First-principles data

DFT (r2SCAN) run on LaPd4Se2 in P42/mnm finished: plasma energy ħω_p = 2.52 eV, RMS Fermi velocity = 2.95 ×10⁵ m/s, ρ_0λ product = 24.6 ×10⁻¹⁶ Ω m², min. plasma freq. = 1.76 eV, ħω_p (max) = 3.58 eV, resistivity × MFP along the best axis = 13.3 ×10⁻¹⁶ Ω m²
DFT (r2SCAN) run on V4Ir2CN in P-3m1 finished: Re ε_r at 633 nm wavelength = -3.6, absorptive part ε_2 of the complex permittivity for 633 nm light = 43
DFT (r2SCAN) run on Ag9CaSn2 in R-3m finished: average Bader volume of Ca = 15.4 Å3, average Bader volume of Ag = 19.8 Å3, average Bader volume of Sn = 25.8 Å3
hybrid DFT (HSE06) run on CrSb2Se4 in C2/m finished: computed E_g^dir = 0.32 eV